Computed values

We ran r²SCAN on a Zn atom (bonded to 4 O; 3.71 Å from the defect) at an O vacancy (charge 0; the missing O was bonded to 2 In and 1 Zn; nearest metals Zn at 1.7 Å, In at 1.8 Å, In at 2.3 Å, Ga at 3.2 Å and Ga at 3.2 Å) in a-InGaZnO4 model prepared by cooling at 270 K/ps (remark: such values missed their lab check; a learned potential made the glass) and found that its C_Q(⁶⁷Zn) is 24.3 MHz and its quadrupolar asymmetry parameter ηQ is 0.42.